First-principles data

dipotassium oxide (space group R-3m) / r2SCAN+D3(BJ) / computed minimum direct band gap 2.137 eV